Calculated properties

## Be2CdZnSe4 (space group #156)
r2SCAN results
conduction-band effective mass: 0.19 m_e

## CsLaPbF6 (space group #143)
r2SCAN+rVV10 results
remark: doubtful
conduction-band effective mass: 1.57 m_e

## LiSrCuF6 (space group #149)
r2SCAN+D4 results
conduction-band effective mass: 4.83 m_e

## CsKLi2Te2 (space group #164)
PBEsol+D3(BJ) results
conduction-band effective mass: 0.47 m_e

## Cd4SnSiO8 (space group #10)
PBEsol results
conduction-band effective mass: 0.16 m_e

## Mg4BiPN6 (space group #8)
TASK results
conduction-band effective mass: 0.53 m_e

## SrZrP2O8 (space group C2/m)
PBEsol results
conduction-band effective mass: 1.74 m_e

## Pb4SSeTe2 (space group #160)
PBEsol results
conduction-band effective mass: 0.60 m_e

## RbCa4P2As (space group #123)
PBEsol results
conduction-band effective mass: 0.40 m_e

## LiTaO2 (space group #194)
LDA+U results
remark: doubtful
conduction-band effective mass: 2.22 m_e

## Hf2Rh2AsP (space group P-4m2)
optB88-vdW results
conduction-band effective mass: 0.16 m_e

## InSe3 (space group #1)
HSE06+D3(BJ) results
conduction-band effective mass: 0.26 m_e

## KZn2BS3Cl2 (space group R32)
LDA results
conduction-band effective mass: 1.42 m_e

## RbAu3Si (space group #160)
HISS results
remark: doubtful: the gap is so narrow that the bands may be inverted
conduction-band effective mass: 0.28 m_e

## Sn3S2Se4 (space group #156)
OFR2 results
conduction-band effective mass: 0.37 m_e

## ZnCd2HgSe4 (space group Pmm2)
r2SCAN results
conduction-band effective mass: 0.07 m_e